Computed values

Q: What does scalar-relativistic r²SCAN give for an isolated neutral Ar–Pd atom pair (lowest electronic state found, classical scattering by the repulsive part of the potential, Pd striking Ar at rest, by laboratory energy) (remark: not checked against measurements)?
A: The nuclear stopping cross section (at 366 eV) is 562 eV Å², the nuclear stopping cross section (at 1099 eV) is 1050 eV Å², the nuclear stopping cross section (at 3664 eV) is 1900 eV Å² and the nuclear stopping cross section (at 10992 eV) is 2780 eV Å².

Task: estimate the G0W0@r²SCAN + r²SCAN relaxation energies result for a Cr_Hf center in monoclinic HfO2 (remark: less sure for a partly filled d or f shell; the host's gap may be too narrow; not converged with the cell's size; not checked against measurements).
Answer: transition level above valence band (+2/+1) 0.82 eV

Q: What does DD-PBE0 on HSE06 geometries give for a N_Si center in diamond cubic Si (charge 0, spin 1/2, about C3v symmetry, nucleus: Si with 3 Si at 2.32 Å, with the most spin) (remark: the isotropic part lacks core polarization)?
A: The isotropic ²⁹Si hyperfine coupling a is -186 MHz and the axial ²⁹Si hyperfine coupling b (A∥ = a + 2b) is -55.7 MHz.

Q: What does ωB97M-V//ωB97X-D3(BJ) give for the gas-phase electron-impact dissociative ionization As(NH2) + e⁻ → As⁺ + NH2 + 2e⁻ (remark: not checked against measurements; a ground state's spin is unsure; an atom's spin-orbit lowering may be too small)?
A: The thermochemical threshold energy at 0 K is 12.25 eV.

Q: What does ωB97M-V//r²SCAN+rVV10 give for MgCp2 adsorbed on bare α-quartz SiO2(0001), closed by siloxane bridges (coverage 0.70 per nm², intact) (remark: not checked against measurements)?
A: The adsorption energy (negative if bound) is -0.51 eV.

Q: What does optB88-vdW//rev-vdW-DF2 give for the formation of Hhfac* and NH2NH* from hfac* and N2H4* on Ir(111) (Hhfac: hexafluoroacetylacetone (enol), hfac: hexafluoroacetylacetonate) (remark: not checked against measurements)?
A: The reaction energy (each species adsorbed separately) is -0.32 eV.

Q: What does rev-vdW-DF2 give for CH2CHO* dissociation to CH2CO* + H* at the (0001) surface of ruthenium (remark: not checked against measurements)?
A: The reaction energy (each species adsorbed separately) is -0.29 eV.

Task: estimate the r²SCAN with semicore states result for an O atom (bonded to 1 In, 2 Ga and 1 Zn at 1.87 to 2.22 Å) in non-crystalline InGaZnO4 formed by cooling at 270 kelvin per picosecond (defect-free, quenched sample 5) (remark: such values missed their lab check; a learned potential made the glass).
Answer: quadrupole coupling C_Q of ¹⁷O 4.04 MHz